First-principles data

With optPBE-vdW, we obtain for an antimony atom occupying a sulfur lattice site (site 1 of 7) in Ta₂Sn₂S₇Se (space group P3m1) (on 1 of 28 sublattice sites) a ΔE_sub of 2.03 eV.